Computed values

Crystal	Method	Remark	Result
amorphous Ge11Sb9Si5Se75	r2SCAN with HSE06's shift	a learned potential made the glass	refractive index at 1550 nm 2.596
non-crystalline Ge–Sb–Se–S (27 at.% Ge, 21 at.% Sb, 13 at.% Se and 39 at.% S)	r2SCAN with HSE06's shift	a learned potential made the glass; this method failed a lab check: Tauc gap, between like materials	calculated Tauc gap 0.910 eV